Calculated properties

Within r2SCAN+rVV10, the etch step (*Si)2Si(OH)2 + H2O(g) + NH3(g) → (*Si)Si(OH)3 + *SiH + NH3(g) (H2O breaking the Si-Si back bond, with NH3 as the proton's relay; once the site has reacted with 1 H2O) on Si(111) with every top Si atom bearing a single H (1.15 nm² cell) (remark: this method missed its lab check on barriers; a higher saddle may lie on the way) is found to have an activation barrier (from the adsorbed state) of 1.02 eV, a transition-state energy (relative to the separated reactants) of 0.04 eV and a reverse barrier (from the adsorbed products) of 1.41 eV.

Within HSE06-D3(BJ)//r2SCAN+rVV10, the reaction O-H* + Hf(NO3)4 → O-Hf(NO3)3* + HNO3 on amorphous SiO2 with a methylated surface, used as a model of SiOCH, having 2.8 Si-CH3 and 1.4 OH per square nanometer (1.45 nm² cell) (remark: r2SCAN+rVV10 missed its lab check on barriers; one patch of a glass that a learned potential made; the saddle covers only an earlier part of the step; the slab may have a lower form) is found to have an activation barrier (from the adsorbed state) of 0.38 eV and a transition-state energy (relative to the separated reactants) of -0.60 eV.